First-principles data

an As• defect bonded to one each of Al, Ga and In near the Al₂O₃/In₀.₅Ga₀.₅As(001) (As-terminated) interface (1.1 Å into the In0.5Ga0.5As from interface 1, the upper As-terminated (001) face of In0.5Ga0.5As against Al2O3, total charge 0, reaction: As-H + H2O → As-OH + H2) was studied in DFT (r2SCAN) (remark: one path at one site in one model; an end point may not be fully relaxed; may include a change elsewhere in the stack; not checked against measurements), where its initial-state energy EIS referenced to the isolated neutral passivated dangling bond and H₂O(g) equals 0.04 eV.